Computed values

| Compound | Space group | Method | Shear modulus [GPa] | Young's modulus [GPa] |
|---|---|---|---|---|
| Ag6GeO4(SeO4) | I41/amd | DFT-r2SCAN | 22 | 61 |
| V3S4 | C2/m | DFT-r2SCAN | 64 | 154 |
| Zr₄GaC₂ | No. 63 | DFT-r2SCAN | 103 | 255 |
| CuMgInTe₃ | No. 8 | r2SCAN+rVV10 | 18 | 47 |
| CaHf₇O₁₅ | No. 1 | DFT-r2SCAN | 85 | 221 |
| ScInSe₃ | No. 70 | DFT-r2SCAN | 26 | 64 |
| Nd3Cu4Sn4 | Immm | DFT-r2SCAN | 54 | 133 |
| MoBe₄Cd₃Sn₈P₁₆ | No. 82 | DFT-r2SCAN | 40 | 102 |
| OsPdSb₆ | No. 12 | r2SCAN+rVV10 | 57 | 144 |
| Co2GaAl | P4/mmm | DFT-r2SCAN | 108 | 271 |
| SrSb₂ | No. 12 | r2SCAN+rVV10 | 16 | 41 |
| ScNb4C4 | C2/m | DFT-r2SCAN | 148 | 365 |
| TaNb2C3 | C2/m | DFT-PBEsol | 222 | 544 |
| Ti₂NbBi | No. 123 | DFT-PBEsol | 63 | 163 |
| Cd₂Ga₂Se₅ | No. 4 | r2SCAN+rVV10 | 20 | 50 |
| TaNbN | P4/nmm | DFT-r2SCAN | 111 | 294 |
| Pd₅S₂ | No. 15 | DFT-r2SCAN | 26 | 73 |
| P₂Te₄O₁₃ | No. 14 | r2SCAN+rVV10 | 29 | 74 |
| Ti₅Sn₄ | No. 193 | DFT-PBEsol | 71 | 178 |
| Ta2Si | Pnma | DFT-r2SCAN | 123 | 312 |
| BaPb₂O₂Te | No. 11 | r2SCAN+rVV10 | 16 | 41 |
| Y₂₄Cu₇RuO₄₈ | No. 1 | r2SCAN+U | 67 | 176 |
| HoZn2 | Imma | DFT-r2SCAN | 47 | 117 |
| AcSn5 | P6/mmm | DFT-r2SCAN | 13 | 37 |
| potassium peroxychromate | No. 121 | r2SCAN+U | 21 | 53 |
| Ta₃Si₂ | No. 127 | DFT-r2SCAN | 130 | 327 |
| Na₅Mn₂(CO₃)₂(PO₄)₂ | No. 2 | r2SCAN+U | 22 | 59 |
| Dy₄GeTe₃ | No. 65 | r2SCAN+rVV10 | 41 | 103 |
| Ag8Cd4FeSn3Se12S4 | Cm | r2SCAN+rVV10 | 11 | 31 |
| LaY₂Ir | No. 62 | DFT-r2SCAN | 20 | 53 |
| Y₂FeCrO₆ | No. 14 | r2SCAN+U | 97 | 251 |
| ErTa3C4 | Cmmm | DFT-r2SCAN | 210 | 506 |